Computed values

Ni3RhGa4 (R3, no. 146)
functional: r2SCAN
imaginary part of the interband dielectric function at 3 eV: 13
imaginary part of the interband dielectric function at 5 eV: 11

Y2Fe3Ga9 (Cmcm, no. 63)
functional: r2SCAN
EFG tensor eigenvalue V_zz for Y: 2.05 ×10²¹ V/m²
quadrupole asymmetry parameter for yttrium: 0.61

Ca3GaN3 (Cmce, no. 64)
functional: r²SCAN + spin-orbit coupling
hole-band spin splitting: 0.00 meV
VB spin-splitting coefficient α: 0.00 eV Å
magnitude of the conduction-band spin splitting: 0.00 meV
spin-splitting strength α in the conduction band: 0.00 eV Å

CuAl (Pmmn, no. 59)
functional: r2SCAN
formation energy per atom: -0.15 eV atom⁻¹
experimental value: CuAl (C2/m): formation enthalpy -9.8 kcal/mol, or -0.212 eV/atom (298 K)